According to r2SCAN+U, sodium cobalt fluoride (Na<sub>5</sub>CoF<sub>8</sub>) [Cmmm, no. 65] has a magnetisation of 0.24 T.
According to r²SCAN, the Ti-V-Mo compound Ti<sub>3</sub>VMo [P2<sub>1</sub>/m, no. 11] has an elastic constant (C46) of -0.6 GPa.
According to r²SCAN, Sc4MgGa5 [P4/mmm] has a mean Bader charge (Sc) of 1.37 e, a mean Bader charge (Mg) of 1.57 e and a mean Bader charge (Ga) of -1.41 e.
At the r2SCAN+rVV10 level, C<sub>6</sub>H<sub>6</sub>Br<sub>2</sub>Cl<sub>2</sub>CuN<sub>4</sub> [P2<sub>1</sub>/c, no. 14] shows a formation energy of -0.09 eV per atom.